CuAl2 [I4/mcm], interstitial C, θ phase structure, 96-site supercell | r²SCAN | largest principal component of the elastic dipole tensor P: 7 eV